compound, space group, case, theory, remark, "Seebeck coefficient (1e+18 cm⁻³ doping, 600 K) [μV K⁻¹]", "Seebeck coefficient (1e+19 cm⁻³ doping, 600 K) [μV K⁻¹]", "Seebeck coefficient (1e+20 cm⁻³ doping, 600 K) [μV K⁻¹]", "Seebeck coefficient (1e+21 cm⁻³ doping, 600 K) [μV K⁻¹]"
CaF4Sr, R-3m, hole-type charge carriers, HSE06 + SOC, -, 840, 642, 443, 247
rhombohedral silver bismuth diselenide, R-3m, electron carriers, r2SCAN + SOC, "The undoped crystal's own electrons and holes change the coefficient by 10 μV/K or more up to 10¹⁸ per cm³ at 300 K, up to 10¹⁹ at 600 K and up to 10²⁰ at 900 K, and the second set's often at heavier doping and lower temperature too. Those values, of which some even have their sign reversed, hang on the gap, and on giving electrons and holes the same relaxation time. r2SCAN usually makes a gap too narrow. HSE06 gives these bands a gap of 0.38 eV", 92, -100, -152, -78
scandium(III) molybdate (Sc2Mo3O12), Pbcn, electron carriers, r2SCAN + SOC, -, -688, -490, -293, -109
NbRh2Sb2Y, Pmn21, electron carriers, r2SCAN + SOC, "The undoped crystal's own electrons and holes change the coefficient by 10 μV/K or more up to 10¹⁸ per cm³ at 600 K and up to 10¹⁹ at 900 K, and the second set's often at heavier doping and lower temperature too. Those values hang on the gap, and on giving electrons and holes the same relaxation time. HSE06 gives these bands a gap of 1.07 eV", -612, -430, -241, -86
Bi4SeTe5, C2/m, hole-type charge carriers, r2SCAN + SOC, "The undoped crystal's own electrons and holes change the coefficient by 10 μV/K or more up to 10²¹ per cm³ at 300 K, up to 10²¹ at 600 K and up to 10²¹ at 900 K, and the second set's often at heavier doping and lower temperature too. Those values, of which some even have their sign reversed, hang on the overlap, and on giving electrons and holes the same relaxation time. r2SCAN can close a real gap. HSE06 gives these bands no gap", -29, -28, -23, 20
sodium hexanitritoiridate(III) (Na3Ir(NO2)6), R-3m, electron carriers, r2SCAN + SOC, "The electrons are so heavy that they may hop rather than move in bands, which the calculation assumes", -808, -609, -410, -208
lithium aluminum ditelluride (LiAlTe2), I-42d, hole-type charge carriers, HSE06 + SOC, -, 586, 391, 220, 90
Bi2Ge3O9, P63/m, electrons, HSE06 + SOC, -, -651, -453, -264, -101